Formula; Space group; System; Theory; Remark; Result
montebrasite (LiHAlPO5); -; Ge substitutional on P, 1/4 substitution; DFT (PBEsol); -; substitution energy 5.33 eV
Hf3Co2Si2Ge; Cmc21, #36; -; SevenNet-0 (machine-learned potential); -; "transverse speed of sound in a polycrystal 2.071 km/s; elastic Debye temperature 278.8 K"
NbMoAl2; P4mm, #99; -; SevenNet-l3i5 (machine-learned potential); -; "shear modulus (Hill average) 53.65 GPa; Young's modulus (Hill average) 144.8 GPa; energy of mixing from MoAl and NbAl in the P4/nmm structure -45.46 meV/atom; Poisson's ratio (Hill average) 0.350; longitudinal speed of sound in a polycrystal 6.089 km/s; transverse speed of sound in a polycrystal 2.925 km/s"
Mg5Se4Te; I-4m2, #119; -; DFT (PBEsol); -; volume 27.5 Å³ per atom
EuZn2; Imma, #74; -; DFT (PBEsol); -; "spin polarisation near the Fermi level 69.34 %; largest spin moment on one atom 6.790 μB"
CrAs2; Pnn2, #34; -; HSE06 hybrid DFT; -; "theoretical gap between filled and empty levels 0.117 eV; largest spin moment on one atom 2.812 μB"
SrCaZnAs2(110) slab; Cmc21, #36; film 8.2 angstroms in thickness; r²SCAN+D4; -; electron affinity 1.84 eV
Zr2Fe8SiGe3; Amm2; -; HISS; doubtful: the cell isn't fully relaxed; volume 15.0 Å³ per atom
Hf6MoAl; C2/m, #12; neutral Al antisite on the Hf site (12-fold site), 32-atom simulation cell; r2SCAN meta-GGA; -; "mean outward shift of the defect site's first shell of neighbours -0.021 Å; largest shift of a host atom 0.060 Å"
HfAuAl; P-6m2, #187; neutral Al antisite on the Au site, 36-atom simulation cell, with respect to the elemental phases; WC; doubtful: it includes the strain energy of another functional's geometry; formation energy 0.52 eV
Ba2N2At; C2/c; -; PET-MAD-S 1.6 (machine-learned potential); -; formation energy -1.18 eV per atom
SrSi7P10; P1, #1; Ge substitutional on P (site 3 of 10), 1/20 substitution; r2SCAN meta-GGA; -; "lattice constant a 6.196 Å; lattice constant b 8.051 Å; lattice constant c 8.261 Å; mean distance from the doped site to its 3 nearest neighbours 2.364 Å; change in volume per atom 0.943 %"